Calculated properties

Formula; System; Method; Remark; Bader charge of the attacked Zn [e]; Bader charge of the leaving O [e]; Bader charge of the molecule's O [e]; Bader charge of the transferred H [e]
amorphous Zn2SiO4; reaction Zn-O + CH3OH → Zn-OCH3 + H-O of one molecule with one Zn-O bond, at one 2.11 Å bond picked as typical, with the attacked Zn bonded to 4 O, and the leaving O to 1 Si and 3 Zn at angles of 83°, 85° and 125° to the bond, in the product; r2SCAN+rVV10; "a learned potential made the glass; other bonds change too"; 1.40; -1.50; -1.24; 0.67